Relaxed structures from a DFT study of interstitial O near the interface of Al2O3 on Al0.25Ga0.75N(0001)

They can include metastable forms and reference structures, such as a clean host or a free molecule. Learned potentials proposed many of the starting structures, and made any amorphous part.

A periodic cell (Al142Ga112H8N150O159, charge +1, net moment 1 μB), relaxed in HSE06:
571
Lattice="11.037 11.47 0 -11.92 11.47 0 -0.3357 -0.4538 23.5157" pbc="T T T"
N -8.43 12.357 0.034
N 3.048 12.356 0.015
N 5.131 14.647 0.042
N 2.525 3.997 0.137
N -0.534 4.798 0.114
N -3.64 5.495 0.068
N 0.802 10.092 0.061
N -6.344 14.653 0.053
N 2.083 15.469 0.115
N -0.974 16.267 0.113
N -4.081 16.968 0.074
N 0.357 21.563 0.07
N 0.358 1.687 0.228
N 4.708 6.289 0.214
N -4.559 8.591 0.183
N 6.919 8.594 0.192
N -7.532 9.324 0.249
N -0.086 13.155 0.198
N -3.197 13.872 0.151
N 8.278 13.869 0.157
N 4.267 17.757 0.2
N 1.733 7.084 0.284
N -1.441 7.845 0.323
N 3.946 9.329 0.255
N -2.361 10.921 0.32
N 9.115 10.924 0.334
N -5.379 11.629 0.314
N 6.093 11.633 0.322
N 1.288 18.552 0.28
N -1.882 19.316 0.331
Ga -1.013 3.014 0.749
Ga -8.912 10.612 0.75
Al -6.733 12.928 0.714
Al 4.729 12.927 0.725
Ga 1.74 13.65 0.719
Ga -9.736 13.65 0.739
Ga -1.444 14.478 0.746
Ga -4.57 15.191 0.684
Ga 6.898 15.19 0.681
Ga 1.212 5.262 0.8
Ga -1.915 6.004 0.802
Ga -4.945 6.763 0.774
Al 3.485 7.576 0.849
Ga 0.35 8.358 0.846
Ga 2.565 10.625 0.755
Ga -0.521 11.343 0.799
Ga -7.6 15.936 0.771
Ga 3.873 15.932 0.76
Ga 0.776 16.723 0.799
Ga -2.351 17.471 0.805
Ga -5.384 18.235 0.782
Al 3.042 19.037 0.839
Ga -0.966 22.808 0.814
Ga -2.814 9.095 0.891
Ga 8.664 9.095 0.901
Al -5.813 9.831 0.853
Al 5.662 9.836 0.862
Al -3.629 12.189 0.87
Al 7.838 12.189 0.883
Ga -0.089 19.821 0.853
N -0.98 2.983 2.707
N 4.306 4.489 2.742
N -4.964 6.797 2.731
N 6.516 6.8 2.741
N 3.395 7.562 2.738
N -5.817 9.882 2.742
N 5.657 9.89 2.749
N -8.92 10.652 2.718
N 2.551 10.669 2.719
N -0.527 11.376 2.743
N -3.662 12.153 2.748
N -6.723 12.858 2.664
N 4.725 12.861 2.672
N 1.708 13.639 2.697
N -1.407 14.444 2.703
N -4.524 15.198 2.691
N 6.941 15.2 2.683
N 3.864 15.955 2.72
N 2.952 19.017 2.727
N 1.223 5.316 2.759
N -1.879 6.02 2.761
N 0.384 8.318 2.788
N -2.757 9.093 2.81
N 8.721 9.094 2.82
N 10.948 11.375 2.766
N 7.797 12.153 2.764
N -9.765 13.637 2.756
N 0.791 16.772 2.755
N -2.312 17.487 2.763
N -0.05 19.781 2.798
Ga 0.333 1.708 3.343
Ga 2.534 4.003 3.336
Ga -7.601 9.339 3.338
Ga 3.865 9.37 3.345
Al -5.386 11.636 3.316
Al 6.055 11.652 3.337
Al -8.444 12.382 3.266
Al 2.997 12.402 3.333
Ga -0.078 13.171 3.348
Ga -3.182 13.946 3.345
Ga 8.269 13.951 3.345
Ga -6.279 14.664 3.307
Ga 5.184 14.66 3.313
Ga 2.1 15.445 3.339
Ga 4.308 17.741 3.344
Ga -0.547 4.76 3.378
Ga -3.658 5.503 3.351
Ga 4.748 6.288 3.355
Al 1.673 7.064 3.365
Ga -1.415 7.812 3.376
Ga -4.522 8.57 3.399
Ga 6.949 8.58 3.405
Ga 0.809 10.124 3.39
Ga -2.304 10.887 3.382
Ga 9.158 10.891 3.398
Ga -0.975 16.219 3.376
Ga -4.091 16.976 3.352
Al 1.237 18.51 3.371
Ga -1.855 19.278 3.379
Ga 0.371 21.586 3.395
N -5.297 11.596 5.218
N 6.076 11.643 5.24
N -8.231 12.135 5.192
N 0.17 1.765 5.311
N -2.762 2.485 5.306
N 2.492 4.097 5.303
N -0.576 4.727 5.348
N -3.678 5.54 5.309
N -6.677 6.279 5.303
N 4.787 6.308 5.319
N 1.654 7.093 5.266
N -1.442 7.843 5.33
N -7.6 9.293 5.289
N 3.843 9.389 5.299
N -10.636 10.138 5.348
N 0.833 10.144 5.338
N -2.27 10.826 5.337
N 2.96 12.368 5.253
N -0.131 13.199 5.309
N -3.135 13.946 5.311
N -6.28 14.679 5.276
N 5.181 14.674 5.273
N 2.091 15.445 5.294
N -1 16.181 5.338
N -4.111 17.019 5.309
N 1.22 18.499 5.274
N -1.886 19.313 5.332
N -4.475 8.543 5.352
N 6.989 8.561 5.359
N 9.179 10.845 5.356
Ga 4.308 4.504 5.899
Ga -1.902 6.048 5.924
Al -4.953 6.796 5.908
Al 6.527 6.807 5.909
Ga 3.428 7.593 5.916
Ga 0.335 8.366 5.937
Al -2.737 9.085 5.928
Al 8.734 9.088 5.93
Ga -5.824 9.836 5.909
Ga 5.632 9.868 5.913
Al 2.556 10.636 5.923
Ga -3.565 12.135 5.924
Ga 7.832 12.15 5.925
Ga -6.512 12.881 5.914
Ga 4.729 12.892 5.899
Ga 1.653 13.662 5.943
Al -1.413 14.434 5.944
Ga -4.49 15.217 5.912
Ga 6.928 15.212 5.918
Ga 3.865 15.957 5.89
Ga 0.772 16.718 5.949
Ga -2.317 17.5 5.919
Ga 2.999 18.987 5.918
Ga -0.099 19.789 5.934
Ga -0.084 -0.071 5.973
Ga 1.743 2.525 5.997
Al -1.094 3.002 5.951
Ga 1.167 5.37 5.957
Al -8.889 10.459 5.96
Ga -0.513 11.398 5.962
N -8.94 12.676 6.226
N 4.237 4.474 7.837
N -4.951 6.803 7.798
N 6.527 6.804 7.798
N -2.724 9.104 7.826
N 8.757 9.105 7.828
N -8.894 10.476 7.844
N 2.569 10.609 7.825
N -6.674 12.906 7.838
N 3.82 15.952 7.832
N -0.029 -0.016 7.929
N -1.031 2.935 7.863
N -4.065 3.708 7.873
N 1.218 5.28 7.931
N -1.879 6.029 7.867
N -8.039 7.579 7.87
N 3.428 7.625 7.87
N 0.338 8.339 7.887
N -5.882 9.863 7.858
N 5.587 9.875 7.861
N -0.492 11.427 7.92
N -3.61 12.171 7.882
N 7.842 12.179 7.886
N 4.717 12.91 7.852
N 1.615 13.697 7.922
N -1.422 14.38 7.856
N -4.484 15.175 7.864
N 0.803 16.693 7.926
N -2.307 17.484 7.861
N -0.1 19.781 7.883
O 1.819 2.461 8.049
Ga -8.456 12.301 8.305
Ga -6.717 6.271 8.425
Ga 4.754 6.303 8.416
Ga -4.506 8.607 8.441
Ga 6.961 8.62 8.439
Ga -6.287 14.712 8.442
Ga 5.17 14.698 8.447
Al -2.771 2.459 8.472
Al 2.536 4.079 8.537
Ga -0.601 4.746 8.521
Ga -3.65 5.526 8.476
Ga 1.668 7.097 8.524
Ga -1.424 7.806 8.512
Al -7.587 9.31 8.491
Al 3.859 9.384 8.47
Ga -10.674 10.077 8.549
Ga 0.812 10.11 8.543
Ga -2.267 10.885 8.508
Ga 9.194 10.89 8.5
Ga -5.372 11.631 8.518
Ga 6.055 11.659 8.505
Ga 2.952 12.393 8.512
Al -0.111 13.166 8.545
Al -3.167 13.921 8.458
Al 2.124 15.437 8.482
Ga -1.017 16.191 8.505
Ga -4.079 16.996 8.469
Ga 1.236 18.516 8.509
Ga -1.865 19.261 8.507
Al 0.219 1.721 8.609
N -6.71 6.273 10.344
N 4.766 6.281 10.334
N -8.578 12.382 10.332
N -3.147 13.942 10.34
N -2.714 2.475 10.351
N 2.641 4.005 10.41
N -3.673 5.539 10.423
N -4.537 8.697 10.375
N 6.938 8.7 10.371
N -7.612 9.403 10.374
N 3.854 9.417 10.366
N 9.215 10.886 10.444
N -6.323 14.748 10.367
N 5.154 14.739 10.382
N 2.206 15.451 10.393
N -4.112 17.008 10.416
N 0.277 1.693 10.516
N -0.613 4.708 10.487
N 1.69 7.042 10.491
N -1.417 7.765 10.459
N -10.635 10.045 10.501
N 0.85 10.051 10.507
N -2.263 10.886 10.453
N -5.46 11.672 10.467
N 6.018 11.677 10.465
N 2.924 12.364 10.481
N -0.14 13.156 10.496
N -1.049 16.171 10.475
N 1.25 18.5 10.482
N -1.859 19.231 10.453
Ga -4.087 3.722 10.928
Ga 1.215 5.223 10.917
Ga -4.517 15.186 10.916
Ga 0.788 16.67 10.893
Ga 2.079 2.232 11.037
Al 4.385 4.569 10.997
Ga -4.979 6.868 10.97
Ga 6.504 6.87 10.961
Ga -7.986 7.591 10.983
Ga 3.496 7.605 10.976
Ga -2.731 9.111 11.01
Ga 8.747 9.107 11.001
Al -5.879 9.903 11
Al 5.593 9.91 10.991
Ga -6.82 12.983 10.973
Ga 4.678 12.983 11.034
Al -1.465 14.406 11.044
Al 3.935 16.029 10.997
Al -1.044 2.948 11.068
Al -8.922 10.618 11.058
Al 2.553 10.605 11.115
Ga -3.637 12.163 11.064
Ga 7.835 12.158 11.062
Ga 1.641 13.702 11.071
Ga -1.952 6.023 11.185
Ga 0.335 8.269 11.16
Ga -11.986 11.281 11.194
Ga -0.5 11.292 11.192
Ga -2.384 17.482 11.174
Ga -0.102 19.723 11.151
H -3.598 12.187 12.602
H 7.884 12.173 12.601
O 1.151 4.991 12.735
O -4.877 7.357 12.73
O 6.606 7.354 12.722
O -6.141 9.912 12.735
O 5.331 9.911 12.73
O -4.591 14.826 12.742
O 0.713 16.461 12.72
O -7.599 7.482 12.78
O 3.885 7.483 12.773
O -2.405 8.96 12.829
O -7.202 13.484 12.8
O 6.888 14.837 12.756
O -7.182 16.23 12.757
O 4.293 16.23 12.761
O -2.844 20.43 12.821
O -1.084 2.984 12.883
O -8.876 10.83 12.852
O 2.591 10.785 12.909
O 4.293 13.49 12.85
O -1.519 14.448 12.867
O 1.872 2.419 12.965
O -2.48 6.116 13.015
O -0.24 10.725 12.994
O 1.434 13.899 12.992
O -2.916 17.583 13.006
O -0.202 19.342 13.049
O -0.682 22.194 12.99
O 0.235 7.872 13.055
Al -3.32 7.652 13.567
Al -6.235 14.833 13.617
Al 5.245 14.849 13.637
Al -3.756 19.119 13.559
Al 0.509 3.555 13.67
Al -6.156 8.303 13.701
Al 5.33 8.3 13.697
Al -3.169 14.317 13.749
Al 0.066 15.034 13.67
Al -2.736 2.854 13.768
Al 4.001 6.046 13.799
Al 0.835 6.373 13.803
Al 4.163 10.738 13.84
Al -7.321 10.751 13.821
Al 3.556 17.513 13.804
Al 0.397 17.839 13.789
Al -0.9 9.193 13.957
Al -8.598 13.611 13.959
Al 2.881 13.627 13.989
Al -1.341 20.658 13.952
Al 1.142 11.148 14.195
Al -10.34 11.155 14.182
O -0.37 5.359 14.606
O -3.222 12.746 14.621
O 8.254 12.747 14.626
O -0.806 16.821 14.595
O 2.418 6.168 14.651
O 1.972 17.637 14.651
Al -2.149 5.709 14.806
O -4.51 8.566 14.76
O 6.975 8.564 14.753
O -6.372 11.884 14.803
O 5.11 11.871 14.82
O -7.765 14.962 14.833
Al -2.586 17.175 14.796
O -6.373 6.79 14.919
O 5.113 6.783 14.913
O -7.245 9.321 14.859
O 4.25 9.307 14.869
O 3.715 14.988 14.853
O -1.887 7.604 14.995
O -8.812 12.131 14.968
O 2.667 12.147 14.993
O -2.896 15.426 15.046
O -2.317 19.073 14.985
O 0.446 0.802 15.064
O -2.453 3.96 15.063
O 0.747 9.642 15.127
O -1.995 10.196 15.121
O 9.485 10.195 15.115
O 0.007 12.266 15.072
O -5.219 14.377 15.071
O 6.263 14.379 15.086
O 0.313 21.119 15.118
Al -1.746 11.917 15.263
Al 9.731 11.917 15.262
O 0.847 3.351 15.399
Al -4.867 12.552 15.431
Al 6.611 12.55 15.441
O 0.403 14.82 15.401
O -3.957 5.854 15.541
O -4.393 17.324 15.531
Al -3.464 9.543 15.845
Al 8.016 9.543 15.84
Al -4.966 7.244 16.014
Al 6.519 7.241 16.008
Al -3.976 4.14 16.192
Al -4.417 15.607 16.175
Al -0.118 4.743 16.333
Al -7.396 12.218 16.347
Al -0.557 16.21 16.329
Al 2.364 6.344 16.423
O -4.205 11.01 16.404
O 7.281 11.009 16.409
Al 4.081 12.219 16.359
Al 1.918 17.817 16.422
Al -7.449 9.031 16.549
Al 0.553 1.932 16.559
Al 4.035 9.026 16.559
Al 0.112 13.4 16.561
Al -7.567 15.314 16.576
Al 3.912 15.323 16.596
O -8.962 8.1 16.728
O 2.52 8.096 16.732
O -1.162 1.287 16.782
O -1.729 5.693 16.826
Al 0.991 9.101 16.776
O -1.606 12.757 16.782
O -2.17 17.159 16.814
Al 0.551 20.579 16.77
O 0.747 6.141 16.868
Al -1.835 7.472 16.919
O 0.301 17.613 16.865
Al -2.269 18.94 16.909
O -3.492 8.176 16.986
O -5.764 12.803 17.028
O 5.718 12.801 17.038
O -3.927 19.643 16.977
O -8.105 13.722 17.126
O 3.378 13.728 17.14
O 5.316 7.944 17.224
O -6.171 7.952 17.224
O -5.991 15.875 17.22
O 5.49 15.881 17.236
O 3.273 5.1 17.283
O -0.671 8.773 17.307
O -7.525 10.661 17.296
O 3.958 10.656 17.301
O 2.828 16.58 17.291
O -1.111 20.247 17.299
O -0.201 3.414 17.556
O -0.645 14.884 17.555
O -2.984 3.703 17.674
O -3.429 15.175 17.663
Al -4.755 11.755 17.927
Al 6.728 11.752 17.933
Al -1.864 2.385 17.956
O -10.407 12.799 18.001
O 1.069 12.799 18.006
Al -2.309 13.857 17.952
O -9.915 9.805 18.361
O 1.566 9.801 18.362
Al -2.398 5.244 18.565
O -3.433 12.574 18.646
Al -2.842 16.714 18.556
O 8.051 12.572 18.651
Al -8.666 13.699 18.802
Al 2.819 13.701 18.817
O -1.753 7.11 18.869
Al -6.418 7.587 18.945
Al 5.066 7.582 18.945
O -2.194 18.581 18.857
Al -1.197 9.212 18.98
Al -6.035 16.012 19.039
Al -1.639 20.683 18.972
O -5.579 10.706 19.086
O 5.904 10.704 19.091
Al -10.399 11.384 19.103
Al 1.081 11.382 19.102
Al 5.444 16.016 19.058
O 2.104 3.589 19.219
Al 2.928 5.214 19.246
O -2.795 10.019 19.22
O 8.685 10.016 19.225
Al -7.398 10.57 19.212
Al 4.085 10.567 19.215
O -0.634 10.925 19.187
O 1.661 15.061 19.22
Al 2.48 16.691 19.244
O -1.075 22.395 19.185
Al 0.277 3.362 19.34
O 4.647 5.917 19.298
O -7.743 8.734 19.271
O 3.741 8.729 19.265
Al -0.168 14.833 19.337
O 4.203 17.392 19.304
O 1.686 6.558 19.359
O 1.238 18.034 19.357
O -0.923 2.062 19.484
O -0.836 4.838 19.508
Al 1.945 8.363 19.526
O -8.527 11.995 19.475
O 2.956 11.991 19.473
O -1.371 13.535 19.481
O -7.141 14.664 19.527
O 4.34 14.664 19.533
O -1.283 16.311 19.502
Al 1.496 19.837 19.527
O -3.953 5.118 19.578
Al -2.077 11.863 19.563
Al 9.404 11.862 19.57
O -4.4 16.588 19.571
Al -0.183 6.572 19.695
Al -4.373 9.605 19.724
Al 7.108 9.604 19.732
Al -0.631 18.043 19.693
O -4.993 8.016 19.809
O 6.486 8.016 19.816
O 0.119 8.426 19.956
O -0.33 19.9 19.956
O -10.341 11.124 21.026
O 1.142 11.119 21.019
O 0.544 3.524 21.226
O 3.042 5.033 21.181
O -7.502 10.531 21.196
O 3.98 10.526 21.192
O -5.217 13.472 21.228
O 6.265 13.47 21.227
O 0.097 14.996 21.219
O 2.596 16.509 21.173
O -9.44 8.587 21.347
O 2.045 8.582 21.346
O -2.639 11.997 21.289
O 8.844 11.997 21.296
O -8.517 13.67 21.442
O 2.957 13.669 21.427
Al -6.704 14.328 21.407
Al 4.775 14.322 21.415
O -6.136 16.147 21.429
O 5.344 16.146 21.421
O -2.552 3.764 21.479
Al -3.896 5.042 21.512
O -0.667 6.286 21.46
O -4.249 9.672 21.495
O 7.232 9.671 21.503
Al -8.742 11.844 21.549
Al 2.738 11.841 21.545
O -2.997 15.237 21.477
Al -4.34 16.513 21.509
O -1.114 17.758 21.458
O -3.468 6.839 21.606
O -6.662 7.555 21.598
O 4.817 7.552 21.606
O -1.459 9.193 21.619
Al 0.473 9.515 21.626
O -3.91 18.309 21.61
O -1.9 20.666 21.634
Al 0.025 20.987 21.629
Al -0.894 4.464 21.705
Al 1.791 15.023 21.744
Al -1.338 15.935 21.707
Al 2.235 3.551 21.759
Al -4.86 7.989 21.751
Al 6.617 7.989 21.759
Al -3.598 13.509 21.769
Al 7.881 13.507 21.774
Al 4.02 17.279 21.847
Al 4.462 5.808 21.859
Al -7.814 8.918 21.895
Al 3.666 8.919 21.902
Al -1.857 7.457 22.011
Al -2.735 10.391 22.016
Al 8.743 10.393 22.028
Al -2.3 18.928 22.018
H 0.026 1.213 22.724
H -0.428 12.682 22.695
H 1.369 6.657 22.781
H -5.683 11.148 22.806
H 5.786 11.159 22.814
H 0.918 18.122 22.777
